Relaxed structures from a DFT study of Mo on Si's site at the Si core of the Frank partial of vacancy type in SiC (P63mc)

They can include metastable forms and reference structures, such as a clean host or a free molecule. Learned potentials proposed many of the starting structures, and made any amorphous part.

The defect in the dipole's cell (C360MoSi359, charge -2, net moment 2 μB), relaxed in r2SCAN:
720
Lattice="15.9459 -19.0004 0.0069 16.0182 19.0004 0.1043 0 0 12.3107" pbc="T T T"
C 14.196 -6.484 0.045
Si 24.8 -8.036 0.066
C 19.48 -6.548 0.061
Si 15.983 -5.926 0.059
Si 21.236 -5.863 0.066
C 16.029 -4.057 0.087
C 21.248 -4.004 0.079
C 10.709 -3.705 0.06
Si 17.795 -3.434 0.088
Si 12.549 -3.334 0.09
Si 22.986 -3.315 0.075
C 17.865 -1.564 0.111
C 23.127 -1.433 0.081
Si 16.129 -0.932 0.128
Si 21.336 -0.902 0.103
C 28.142 -0.356 0.117
C 16.108 0.932 0.147
C 21.216 0.918 0.141
Si 24.395 1.287 0.095
Si 19.51 1.547 0.131
C 8.985 2.864 0.114
C 14.288 3.411 0.142
C 19.483 3.422 0.114
Si 10.731 3.746 0.143
Si 21.25 3.977 0.107
Si 16.03 4.055 0.125
C 10.687 5.605 0.108
Si 7.117 5.747 0.064
C 21.275 5.848 0.092
C 16.009 5.93 0.105
Si 12.458 6.375 0.108
Si 17.773 6.567 0.097
C 7.128 7.654 0.063
C 12.468 8.253 0.091
C 17.769 8.461 0.083
Si 10.661 8.684 0.084
Si 15.994 9.075 0.085
C 10.664 10.563 0.069
C 12.688 -1.509 0.165
Si 10.978 -0.868 0.22
Si 14.38 1.551 0.178
C 11.038 0.92 0.277
Si 9.219 1.024 0.388
Si 6.353 0.23 1.224
C 7.999 -3.318 1.407
Si 4.458 -2.307 1.425
C 4.495 -0.358 1.354
C 16.786 -16.754 1.486
C 18.62 -14.2 1.525
C 13.237 -14.033 1.517
Si 15.031 -13.488 1.523
Si 20.406 -13.518 1.549
C 15.045 -11.566 1.546
C 9.731 -11.085 1.53
Si 13.288 -10.818 1.542
C 7.946 -8.384 1.507
Si 11.515 -8.144 1.542
C 6.167 -5.675 1.48
Si 7.971 -5.225 1.464
C 2.633 -2.905 1.458
Si 0.795 0.319 1.452
C 6.348 2.285 1.48
Si 2.662 2.876 1.478
C 20.403 -11.588 1.574
Si 18.609 -10.995 1.562
C 18.599 -9.096 1.578
C 13.268 -8.924 1.556
C 23.926 -8.748 1.602
Si 16.831 -8.454 1.574
Si 22.12 -8.303 1.594
C 16.844 -6.566 1.595
C 22.119 -6.439 1.604
C 11.521 -6.261 1.555
Si 18.611 -5.934 1.603
Si 13.34 -5.829 1.586
Si 23.868 -5.706 1.606
C 18.644 -4.064 1.623
C 13.397 -3.98 1.625
C 23.844 -3.892 1.609
Si 15.183 -3.415 1.631
Si 20.396 -3.4 1.622
Si 9.817 -3.01 1.602
Si 25.491 -2.956 1.604
C 29.128 -2.961 1.609
C 20.478 -1.546 1.641
Si 24.216 -1.074 1.603
C 30.921 -0.312 1.585
C 25.293 0.46 1.577
Si 27.201 0.514 1.584
C 27.373 2.526 1.601
Si 29.185 3.022 1.601
Si 8.035 3.308 1.628
C 22.093 3.355 1.642
Si 23.879 3.796 1.619
C 8.029 5.218 1.615
C 23.933 5.653 1.621
C 13.37 5.841 1.65
C 18.639 5.93 1.638
Si 25.752 6.014 1.628
Si 9.777 6.098 1.64
Si 15.126 6.535 1.643
Si 20.419 6.499 1.631
C 9.798 7.981 1.625
Si 7.983 8.376 1.604
C 15.123 8.421 1.627
C 20.418 8.388 1.619
Si 23.993 8.722 1.619
Si 13.33 8.941 1.627
Si 18.658 9.072 1.62
C 13.32 10.839 1.612
C 18.644 10.973 1.607
Si 11.511 11.303 1.607
Si 22.204 11.413 1.605
Si 16.861 11.629 1.607
C 11.499 13.215 1.601
C 16.846 13.55 1.594
Si 13.225 14.082 1.603
Si 18.641 14.17 1.585
Si 14.98 16.748 1.584
C 15.272 -1.552 1.668
Si 13.548 -0.913 1.701
Si 18.726 -0.932 1.652
C 13.558 0.928 1.729
C 18.666 0.928 1.671
Si 22.191 1.484 1.666
Si 16.944 1.561 1.683
C 11.675 3.322 1.692
C 16.888 3.44 1.665
Si 13.407 3.99 1.678
Si 18.642 4.051 1.653
C 9.948 -1.178 1.789
Si 11.823 1.508 1.79
C 8.762 -0.07 2.037
C 7.282 -0.561 2.607
Si 7.181 -2.511 2.901
Si 3.568 0.304 2.929
C 14.048 -16.692 3.033
Si 15.872 -16.101 3.031
Si 8.848 -7.849 3.045
C 8.834 -5.948 3.021
Si 5.315 -4.95 3.012
C 5.349 -3.004 2.974
C 1.73 -0.327 2.976
C 3.588 2.237 3.007
Si 5.403 2.908 3.029
C 15.917 -14.172 3.058
Si 17.712 -13.556 3.068
Si 12.383 -13.296 3.06
C 17.719 -11.636 3.095
C 12.388 -11.377 3.077
Si 15.944 -10.968 3.09
Si 21.265 -10.884 3.121
Si 10.638 -10.565 3.07
C 15.937 -9.071 3.107
C 21.253 -8.997 3.127
C 10.603 -8.671 3.075
Si 14.18 -8.362 3.101
Si 19.475 -8.432 3.122
Si 24.8 -8.037 3.144
C 14.197 -6.484 3.122
C 19.481 -6.547 3.139
C 24.803 -6.17 3.144
Si 15.983 -5.926 3.136
Si 21.238 -5.861 3.144
Si 10.662 -5.57 3.094
Si 26.523 -5.255 3.145
C 10.709 -3.705 3.138
Si 22.993 -3.309 3.149
C 26.494 -3.33 3.143
Si 28.168 -2.331 3.136
C 23.151 -1.424 3.148
C 28.09 -0.274 3.133
Si 29.969 0.349 3.121
Si 24.467 1.26 3.116
C 24.712 3.103 3.146
Si 26.545 3.32 3.146
C 5.384 4.871 3.08
Si 7.117 5.747 3.141
C 7.128 7.654 3.141
C 10.665 10.563 3.146
C 21.306 10.845 3.145
C 15.977 10.976 3.149
Si 14.178 11.549 3.149
Si 19.541 11.582 3.143
C 14.155 13.483 3.141
C 19.532 13.504 3.126
Si 15.933 14.183 3.133
C 15.914 16.11 3.121
Si 17.732 16.748 3.101
C 16.029 -4.058 3.165
C 21.252 -4.001 3.157
Si 17.795 -3.434 3.166
Si 12.549 -3.334 3.168
C 17.865 -1.564 3.19
C 12.687 -1.509 3.243
Si 16.13 -0.933 3.207
Si 21.352 -0.899 3.176
C 16.109 0.931 3.226
C 21.247 0.92 3.208
Si 19.53 1.544 3.205
C 8.985 2.864 3.192
C 14.288 3.411 3.22
C 19.487 3.419 3.191
Si 10.731 3.746 3.221
Si 21.255 3.969 3.181
Si 16.03 4.055 3.203
C 26.607 5.257 3.16
C 10.687 5.605 3.186
C 21.276 5.843 3.17
C 16.008 5.93 3.183
Si 23.076 6.324 3.159
Si 12.458 6.375 3.185
Si 17.773 6.566 3.175
C 23.076 8.205 3.157
C 12.468 8.252 3.169
C 17.769 8.461 3.161
Si 10.661 8.684 3.162
Si 21.323 8.951 3.156
Si 15.994 9.075 3.162
Si 10.978 -0.868 3.298
Si 14.381 1.551 3.256
C 11.037 0.92 3.355
Si 9.219 1.024 3.466
Si 6.354 0.229 4.302
C 4.497 -0.358 4.431
Si 7.971 -5.225 4.542
C 7.999 -3.318 4.484
C 2.635 -2.905 4.535
Si 4.459 -2.307 4.503
Si 0.793 0.32 4.527
C 16.787 -16.754 4.564
C 18.62 -14.2 4.603
C 13.239 -14.033 4.596
Si 15.032 -13.488 4.602
Si 20.406 -13.518 4.627
C 15.045 -11.567 4.624
C 9.733 -11.093 4.605
Si 18.609 -10.995 4.64
Si 13.288 -10.819 4.62
C 13.268 -8.925 4.633
C 7.947 -8.385 4.584
Si 11.516 -8.143 4.619
C 11.521 -6.26 4.633
C 6.167 -5.675 4.558
C 25.309 0.46 4.646
C 6.349 2.285 4.558
Si 2.663 2.876 4.556
C 20.403 -11.588 4.651
C 18.599 -9.096 4.656
C 23.926 -8.748 4.68
Si 16.831 -8.454 4.652
Si 22.12 -8.303 4.671
C 16.845 -6.566 4.672
C 22.119 -6.438 4.681
Si 18.612 -5.933 4.68
Si 13.34 -5.828 4.663
Si 23.868 -5.705 4.683
C 18.645 -4.063 4.7
C 13.397 -3.98 4.703
C 23.845 -3.891 4.686
Si 15.182 -3.415 4.708
Si 20.399 -3.398 4.699
Si 9.817 -3.01 4.68
Si 25.491 -2.956 4.684
C 29.119 -2.941 4.674
C 15.271 -1.552 4.745
C 20.486 -1.544 4.715
Si 24.223 -1.07 4.679
Si 18.731 -0.932 4.727
C 30.909 -0.31 4.656
Si 27.2 0.525 4.664
C 18.677 0.928 4.745
C 27.377 2.526 4.682
Si 29.189 3.024 4.682
Si 8.035 3.308 4.705
C 16.89 3.439 4.742
C 22.099 3.35 4.719
Si 23.886 3.788 4.689
Si 18.643 4.049 4.729
C 8.029 5.218 4.692
C 23.936 5.648 4.693
C 13.37 5.841 4.728
C 18.639 5.929 4.715
Si 25.756 6.002 4.699
Si 9.777 6.098 4.717
Si 15.126 6.535 4.72
Si 20.419 6.498 4.706
C 9.798 7.981 4.703
Si 7.983 8.376 4.682
C 15.123 8.421 4.704
C 20.418 8.387 4.696
Si 23.994 8.721 4.695
Si 13.33 8.94 4.704
Si 18.658 9.071 4.697
C 13.32 10.837 4.689
C 18.644 10.972 4.685
Si 11.511 11.303 4.684
Si 22.204 11.413 4.682
Si 16.861 11.628 4.685
C 11.498 13.216 4.678
C 16.848 13.549 4.671
Si 13.222 14.087 4.675
Si 18.642 14.17 4.662
Si 14.978 16.752 4.658
Si 13.547 -0.913 4.778
C 13.558 0.928 4.807
Si 22.206 1.481 4.756
Si 16.951 1.561 4.758
C 11.674 3.322 4.77
Si 13.407 3.99 4.755
C 9.948 -1.178 4.867
Si 11.822 1.508 4.867
C 8.762 -0.07 5.115
C 7.282 -0.562 5.685
Si 7.181 -2.511 5.979
C 1.73 -0.327 6.05
Si 3.568 0.304 6.005
C 14.048 -16.693 6.113
Si 15.872 -16.101 6.111
C 15.917 -14.172 6.136
Si 17.712 -13.556 6.146
Si 12.383 -13.296 6.139
Si 10.638 -10.565 6.145
Si 8.848 -7.849 6.122
C 8.834 -5.948 6.099
Si 5.315 -4.95 6.09
C 5.348 -3.004 6.051
C 3.588 2.237 6.085
Si 5.403 2.908 6.106
C 17.719 -11.636 6.172
C 12.388 -11.377 6.155
Si 15.944 -10.968 6.168
Si 21.265 -10.884 6.198
C 15.937 -9.071 6.185
C 21.253 -8.997 6.205
C 10.603 -8.671 6.151
Si 14.18 -8.362 6.178
Si 19.475 -8.432 6.2
Si 24.8 -8.037 6.221
C 14.197 -6.484 6.199
C 19.482 -6.547 6.217
C 24.803 -6.17 6.221
Si 15.983 -5.926 6.214
Si 21.238 -5.861 6.221
Si 10.662 -5.57 6.171
Si 26.523 -5.255 6.223
C 16.029 -4.057 6.242
C 21.252 -4.001 6.234
C 10.709 -3.705 6.215
Si 17.795 -3.434 6.242
Si 12.549 -3.334 6.245
Si 22.993 -3.309 6.225
C 26.494 -3.331 6.222
Si 28.168 -2.332 6.213
C 23.151 -1.424 6.224
C 28.089 -0.274 6.197
Si 29.969 0.349 6.201
Si 24.469 1.26 6.155
C 24.712 3.103 6.222
Si 26.545 3.321 6.226
C 5.384 4.871 6.158
C 26.607 5.257 6.236
Si 7.117 5.747 6.219
C 21.276 5.844 6.244
Si 23.076 6.324 6.232
C 7.128 7.654 6.218
C 23.076 8.205 6.233
C 12.468 8.252 6.247
C 17.769 8.46 6.238
Si 10.661 8.684 6.239
Si 21.322 8.951 6.232
Si 15.994 9.074 6.24
C 10.665 10.563 6.224
C 21.306 10.845 6.222
C 15.977 10.976 6.226
Si 14.178 11.549 6.224
Si 19.541 11.582 6.22
C 14.155 13.483 6.211
C 19.532 13.504 6.204
Si 15.933 14.183 6.207
C 15.914 16.11 6.193
Si 17.733 16.748 6.176
C 17.866 -1.564 6.264
C 12.687 -1.509 6.321
Si 16.13 -0.933 6.282
Si 21.353 -0.9 6.255
C 16.111 0.931 6.301
C 21.25 0.92 6.292
Si 19.531 1.544 6.284
Si 14.382 1.551 6.332
C 8.985 2.864 6.269
C 14.288 3.411 6.297
C 19.487 3.42 6.267
Si 10.73 3.746 6.298
Si 21.255 3.97 6.255
Si 16.031 4.055 6.28
C 10.687 5.605 6.263
C 16.008 5.929 6.261
Si 12.457 6.375 6.263
Si 17.773 6.566 6.252
Si 10.978 -0.868 6.375
C 11.037 0.92 6.432
Si 9.219 1.024 6.544
Si 6.353 0.23 7.38
C 4.495 -0.358 7.509
C 16.787 -16.755 7.642
C 6.167 -5.675 7.636
Si 7.971 -5.225 7.62
C 7.999 -3.318 7.562
C 2.633 -2.905 7.612
Si 4.458 -2.307 7.581
Si 0.796 0.319 7.601
C 6.348 2.285 7.635
Si 2.662 2.876 7.634
C 18.62 -14.2 7.68
C 13.237 -14.033 7.675
Si 15.031 -13.488 7.68
Si 20.406 -13.518 7.704
C 15.045 -11.566 7.702
C 20.403 -11.588 7.729
C 9.73 -11.085 7.679
Si 18.609 -10.995 7.717
Si 13.288 -10.818 7.697
C 18.599 -9.096 7.733
C 13.268 -8.924 7.711
Si 16.831 -8.454 7.729
C 7.946 -8.384 7.661
Si 22.12 -8.303 7.749
Si 11.515 -8.144 7.696
C 16.844 -6.566 7.75
C 11.521 -6.261 7.71
Si 13.34 -5.829 7.74
C 29.129 -2.962 7.74
C 30.922 -0.312 7.726
C 25.293 0.459 7.714
Si 27.202 0.514 7.744
C 16.846 13.55 7.748
Si 13.225 14.081 7.747
Si 18.641 14.17 7.739
Si 14.981 16.748 7.732
C 23.926 -8.748 7.758
C 22.119 -6.439 7.759
Si 18.611 -5.934 7.757
Si 23.868 -5.707 7.76
C 18.644 -4.064 7.777
C 13.397 -3.98 7.78
C 23.845 -3.893 7.762
Si 15.183 -3.415 7.785
Si 20.396 -3.4 7.775
Si 9.817 -3.01 7.758
Si 25.492 -2.958 7.764
C 15.272 -1.552 7.822
C 20.479 -1.544 7.79
Si 24.217 -1.077 7.755
Si 18.727 -0.932 7.802
C 18.671 0.929 7.821
Si 22.186 1.49 7.848
Si 16.947 1.561 7.834
C 27.373 2.526 7.763
Si 29.185 3.022 7.763
Si 8.035 3.308 7.783
C 11.675 3.322 7.848
C 16.889 3.439 7.819
C 22.093 3.357 7.796
Si 23.879 3.798 7.76
Si 13.407 3.99 7.833
Si 18.642 4.05 7.805
C 8.029 5.218 7.77
C 23.933 5.654 7.766
C 13.37 5.841 7.805
C 18.64 5.93 7.792
Si 25.752 6.015 7.77
Si 9.777 6.098 7.795
Si 15.126 6.535 7.798
Si 20.42 6.499 7.782
C 9.798 7.981 7.78
Si 7.983 8.376 7.76
C 15.123 8.421 7.782
C 20.418 8.388 7.773
Si 23.993 8.723 7.772
Si 13.33 8.941 7.782
Si 18.658 9.072 7.774
C 13.32 10.839 7.766
C 18.644 10.972 7.762
Si 11.511 11.303 7.762
Si 22.204 11.413 7.76
Si 16.861 11.629 7.762
C 11.499 13.215 7.755
C 9.948 -1.178 7.945
Si 13.548 -0.913 7.856
C 13.558 0.928 7.883
Si 11.823 1.508 7.944
C 8.762 -0.07 8.193
C 7.282 -0.562 8.763
C 5.348 -3.004 9.129
Si 7.181 -2.511 9.056
C 1.728 -0.327 9.129
Si 3.566 0.303 9.084
C 14.04 -16.698 9.192
Si 15.868 -16.103 9.189
C 15.917 -14.172 9.214
Si 17.712 -13.557 9.223
Si 12.383 -13.288 9.215
C 17.72 -11.636 9.25
C 12.388 -11.371 9.233
Si 15.945 -10.966 9.245
Si 10.637 -10.565 9.223
C 10.602 -8.671 9.23
Si 8.848 -7.849 9.2
C 8.834 -5.948 9.177
Si 10.662 -5.57 9.249
Si 5.314 -4.95 9.168
C 28.146 -0.357 9.211
Si 24.412 1.288 9.176
C 3.588 2.236 9.163
Si 5.402 2.907 9.184
C 5.384 4.871 9.236
Si 21.265 -10.884 9.276
C 15.938 -9.07 9.262
C 21.253 -8.997 9.283
Si 14.18 -8.362 9.256
Si 19.474 -8.433 9.278
Si 24.8 -8.036 9.3
C 14.196 -6.484 9.277
C 19.48 -6.548 9.295
C 24.802 -6.169 9.3
Si 15.983 -5.926 9.291
Si 21.236 -5.863 9.299
Si 26.523 -5.255 9.301
C 16.029 -4.057 9.32
C 21.248 -4.004 9.311
C 10.709 -3.705 9.293
Si 17.795 -3.434 9.32
Si 12.549 -3.334 9.323
Si 22.987 -3.316 9.298
C 26.498 -3.332 9.299
Si 28.188 -2.347 9.277
C 17.865 -1.564 9.342
C 23.128 -1.436 9.291
Si 21.339 -0.903 9.33
Si 29.971 0.33 9.273
C 8.985 2.864 9.347
C 24.7 3.116 9.292
C 19.484 3.422 9.345
Si 26.532 3.362 9.291
Si 21.25 3.977 9.333
C 26.6 5.284 9.303
C 10.687 5.605 9.341
Si 7.117 5.747 9.297
C 21.276 5.848 9.322
C 16.009 5.93 9.338
Si 23.077 6.323 9.311
Si 12.458 6.375 9.341
Si 17.773 6.567 9.329
C 7.128 7.654 9.296
C 23.077 8.205 9.311
C 12.468 8.252 9.324
C 17.769 8.461 9.316
Si 10.661 8.684 9.317
Si 21.323 8.95 9.31
Si 15.994 9.075 9.318
C 10.664 10.563 9.302
C 21.305 10.845 9.3
C 15.977 10.977 9.304
Si 14.177 11.55 9.303
Si 19.541 11.582 9.298
C 14.153 13.485 9.291
C 19.531 13.504 9.281
Si 15.932 14.183 9.286
C 15.913 16.11 9.272
Si 17.731 16.748 9.255
C 12.688 -1.509 9.398
Si 16.129 -0.932 9.36
C 16.109 0.931 9.378
C 21.231 0.92 9.369
Si 19.517 1.547 9.361
Si 14.381 1.551 9.41
C 14.288 3.411 9.374
Si 10.731 3.746 9.376
Si 16.03 4.055 9.357
Si 10.978 -0.868 9.453
C 11.037 0.92 9.51
Si 9.219 1.024 9.621
Si 6.353 0.229 10.457
C 7.999 -3.318 10.64
C 4.495 -0.358 10.587
C 16.785 -16.756 10.719
C 7.946 -8.384 10.739
C 6.166 -5.675 10.713
Si 7.971 -5.225 10.698
C 2.633 -2.905 10.69
Si 4.458 -2.307 10.658
Si 0.792 0.318 10.682
C 6.348 2.285 10.713
Si 2.661 2.876 10.711
C 18.619 -14.201 10.758
C 13.246 -14.014 10.751
Si 15.036 -13.48 10.757
Si 20.406 -13.518 10.782
C 15.049 -11.561 10.78
C 20.403 -11.588 10.807
C 9.73 -11.087 10.76
Si 18.608 -10.996 10.795
Si 13.289 -10.816 10.775
C 18.599 -9.096 10.811
C 13.269 -8.922 10.789
C 23.926 -8.748 10.836
Si 16.831 -8.454 10.807
Si 22.12 -8.302 10.826
Si 11.515 -8.143 10.774
C 16.844 -6.566 10.828
C 22.119 -6.437 10.837
C 11.52 -6.26 10.788
Si 18.611 -5.934 10.835
Si 13.34 -5.829 10.818
Si 23.87 -5.701 10.838
C 23.845 -3.883 10.842
Si 9.817 -3.01 10.835
C 29.125 -2.954 10.83
Si 25.499 -2.946 10.84
Si 24.148 -1.097 10.835
C 30.914 -0.317 10.811
C 25.066 0.486 10.796
Mo 27.084 0.559 10.815
C 27.353 2.671 10.84
Si 29.183 3.042 10.838
Si 23.878 3.786 10.846
C 8.029 5.218 10.848
C 23.932 5.647 10.849
Si 7.983 8.376 10.838
C 13.32 10.839 10.844
C 18.644 10.973 10.84
Si 11.512 11.303 10.84
Si 22.204 11.413 10.838
Si 16.861 11.629 10.84
C 11.499 13.215 10.833
C 16.846 13.55 10.827
Si 13.224 14.085 10.83
Si 18.641 14.17 10.817
Si 14.979 16.747 10.813
C 18.643 -4.064 10.855
C 13.397 -3.98 10.858
Si 15.183 -3.415 10.863
Si 20.396 -3.401 10.854
C 15.272 -1.552 10.9
C 20.478 -1.546 10.87
Si 13.548 -0.913 10.933
Si 18.725 -0.932 10.882
C 18.665 0.929 10.9
Si 22.133 1.503 10.927
Si 16.943 1.562 10.913
Si 8.035 3.308 10.861
C 11.675 3.322 10.925
C 16.888 3.44 10.897
C 22.084 3.363 10.875
Si 13.407 3.99 10.911
Si 18.641 4.051 10.885
C 13.37 5.841 10.883
C 18.64 5.931 10.87
Si 25.751 6.011 10.855
Si 9.777 6.098 10.873
Si 15.127 6.535 10.875
Si 20.419 6.5 10.862
C 9.798 7.981 10.858
C 15.123 8.421 10.86
C 20.418 8.388 10.851
Si 23.993 8.722 10.851
Si 13.33 8.941 10.86
Si 18.658 9.072 10.852
C 9.948 -1.178 11.022
C 13.558 0.928 10.961
Si 11.823 1.508 11.022
C 8.762 -0.07 11.271
C 7.282 -0.562 11.841
Si 7.181 -2.511 12.134
Si 5.314 -4.95 12.245
C 5.348 -3.004 12.207
C 1.728 -0.327 12.208
Si 3.566 0.303 12.161
C 3.588 2.236 12.24
C 14.04 -16.697 12.265
Si 15.868 -16.103 12.264
C 15.917 -14.172 12.291
Si 17.712 -13.557 12.301
Si 12.383 -13.288 12.294
C 17.72 -11.636 12.328
C 12.389 -11.371 12.31
Si 15.945 -10.966 12.323
Si 10.637 -10.565 12.302
C 15.937 -9.07 12.341
C 10.602 -8.671 12.308
Si 14.18 -8.362 12.334
Si 8.848 -7.849 12.278
C 8.834 -5.948 12.254
Si 10.662 -5.57 12.326
Si 5.402 2.907 12.262
C 5.384 4.871 12.313
Si 17.731 16.748 12.334
Si 21.265 -10.884 12.353
C 21.253 -8.997 12.36
Si 19.474 -8.433 12.355
C 24.802 -6.169 12.377
Si 26.523 -5.255 12.378
C 26.498 -3.332 12.378
Si 28.186 -2.346 12.383
Si 29.969 0.331 12.359
C 24.701 3.116 12.387
Si 26.532 3.362 12.393
C 26.6 5.283 12.403
Si 23.077 6.323 12.391
C 23.077 8.205 12.39
Si 21.323 8.95 12.389
C 21.305 10.845 12.378
C 15.977 10.977 12.382
Si 14.177 11.55 12.381
Si 19.541 11.582 12.376
C 14.153 13.485 12.372
C 19.531 13.504 12.359
Si 15.932 14.183 12.365
C 15.913 16.11 12.353
